Q: What does GGA-PBE give for dinickel germanide (P63/mmc, hexagonal) (-2% (0001) biaxial strain)?
A: The DOS near EF (about ±0.2 eV) is 0.616 states/eV per atom, the E_strained − E_unstrained is 13.04 meV atom⁻¹ and the avg. in-plane stress (+ = tension) is -8.498 GPa.

Task: estimate the GGA-PBEsol result for GaIn2BiO6 (R3, rhombohedral).
Answer: V/N 12.6 Å³/atom

Q: What does GGA-PBEsol give for chalcopyrite copper gallium diselenide (uniaxially strained by +2% along [110])?
A: The E_strained − E_unstrained is 2.148 meV atom⁻¹ and the σ (uniaxial, tension positive) is 1.634 GPa.

Q: What does GGA-PBE give for Pd3Nb2S8 (Pbam)?
A: The mh* (harmonic average over directions) is 0.834 mₑ.